Computed values

Crystal  Space group  System  Method  Remark  Result  lab value
zincblende GaN  F4̄3m, no. 216  Sn atom occupying a Ga lattice site, substituted fraction x = 1/16  WC  doubtful  substitution energy 2.33 eV  -
α-quartz GeO₂  P3₁21, no. 152  -  PBE0  -  calculated band gap 6.08 eV  band gap 6.6 eV (hexagonal, quartz type)
KNaTe  Pnma, no. 62  neutral Te-site vacancy, 24-site supercell, all Δμ = 0 relative to the elemental phases  LAK  doubtful: it includes the strain energy of another functional's geometry  defect formation energy 4.15 eV  -
PtGe₄  P4/nbm, no. 125  -  PBEsol  without LO-TO splitting  top optical phonon 203 cm-1  -
GaAlN2  R3m  (11-20) surface, 6.3 Å film  PET-OMat-S (machine-learned potential)  -  surface energy 1.98 J/m2  -
Ga₂AlSb₃  Imm2, no. 44  (100) surface plane, thickness t = 4.4 Å  PBE  -  electron affinity 3.85 eV  -
wurtzite GaSb  P63mc  (11-20) surface, 6.5 Å film  PBEsol  -  surface energy 0.51 J/m2  -
MgPbS2  Pmmn  -  r²SCAN  -  lattice constant a 3.851 Å; lattice constant b 5.743 Å; lattice constant c 8.058 Å; density 5.510 g/cm³; mean distance to the nearest neighbour 2.663 Å; shortest distance between two atoms 2.588 Å  -
TaSi₂  -  (001) slab, film thickness ~9 Å  revPBE  -  density of states within about 0.2 eV of the Fermi level 0.798 states/eV per atom  -
Na₅Cl₃Br₂  C2/m, no. 12  -  PBEsol  -  volume 23.7 Å³/atom  -
LiPd₂Sn  Fm3̄m, no. 225  neutral Pd-site vacancy, 32-site supercell, all Δμ = 0 relative to the elemental phases  PET-MAD-S 1.6 (machine-learned potential)  -  defect formation energy 1.03 eV  -
Cd6S3SeTe2  P3m1  I substituting for Te (site 1 of 2), 1 in 6  PBE+D3  doubtful: it includes the strain energy of another functional's geometry  substitution energy 0.18 eV  -
MnP-type PdSi  Pnma, no. 62  (010) surface plane, thickness t = 6.9 Å  PBEsol  -  work function 4.68 eV  -
MgZnGe₂Sb₄  I4̄, no. 82  neutral Sb-on-Zn antisite defect, 32-site supercell  PBEsol  -  calculated gap between filled and empty levels 0.000 eV  -
HgZnTe₂  R3m, no. 160  In atom occupying a Zn lattice site, substituted fraction x = 1/7  r²SCAN  -  lattice constant a 4.508 Å; lattice constant c 22.36 Å; mean distance from the doped site to its 4 nearest neighbours 2.872 Å; change in volume per atom 2.838 %  -
Ti2Mo3  -  (100) film, about 13 Å thick ({211} on the underlying cubic axes)  PBE  -  density of states within about 0.2 eV of the Fermi level 1.171 states/eV per atom  -
NaSrIn₃P₄  P4̄3m, no. 215  Hg atom occupying a Na lattice site, substituted fraction x = 1/4  PBE  -  lattice constant a 6.374 Å; mean distance from the doped site to its 4 nearest neighbours 2.576 Å; change in volume per atom 1.399 %  -
InGaNSb  R3m, no. 160  (112̄0) surface plane, thickness t = 3.9 Å  PW91  -  surface energy 0.26 J/m2  -
RbKSn2O3  R-3m  -  PBEsol  -  energy of formation -1.49 eV/atom  -
La₂CdSi  Amm2, no. 38  (010) surface plane, thickness t = 9.1 Å  MACE-MPA-0 (machine-learned potential)  -  surface energy 0.79 J/m2  -
Ti₂Pd₃  Cmcm, no. 63  (001) surface plane, thickness t = 6.9 Å  rev-vdW-DF2  -  density of states within about 0.2 eV of the Fermi level 1.034 states/eV per atom  -
Ni  -  (112̄0) slab, approximately 8 Å thick, with Fe on the outermost Ni sites  LDA  -  net moment 1.44 μB/atom  -
NbMo2  Fmmm  (100) surface, 8.0 Å film  PET-OMAD-S (machine-learned potential)  -  surface energy 3.27 J/m2  -
VMo3N4  P-3m1  neutral N vacancy (next to 3 Mo and 3 V), 32-atom cell, from the pure elements  PET-OMat-S (machine-learned potential)  -  defect formation energy 2.07 eV  -
Si  C2/m, no. 12  neutral Si vacancy (site 4 of 4), 48-site supercell  r²SCAN  doubtful: the moment doesn't fit the electron count, so bands are partly filled on this k-mesh  net spin moment of the cell 1 μB; largest spin moment on one atom 0.210 μB  -
ZrCuSiP  P4/nmm, no. 129  (100) surface plane, thickness t = 3.6 Å  PBEsol  -  work function 4.62 eV  -
Ge₂Si  C2/c, no. 15  (001) surface plane, d_slab = 9.7 Å, hydrogen termination  r²SCAN  -  distance between the film's outermost nuclei other than H 7.196 Å; shortest distance between two atoms other than H 2.346 Å  -
SnGeBi₄Te₈  C2/m, no. 12  -  rev-vdW-DF2  -  mean electron mass 0.12 m_e  -
Ta4W2CN5  Pm  O substituting for N (site 5 of 5), 1 in 10  WC  doubtful: it includes the strain energy of another functional's geometry  substitution energy -0.39 eV  -
Ge₁₁Si  P3m1, no. 156  -  PBEsol  -  lattice constant a 4.005 Å; lattice constant c 19.61 Å  -
ThSi₂  I4₁/amd, no. 141  neutral Th-site vacancy, 30-atom supercell, Th-rich conditions  r²SCAN  -  defect formation energy 3.69 eV  -
Ge₃Si₃N₈  R3, no. 146  Ga atom occupying a Ge lattice site, substituted fraction x = 1/6  LDA  doubtful  net spin moment of the cell 0.114 μB; largest spin moment on one atom 0.040 μB  -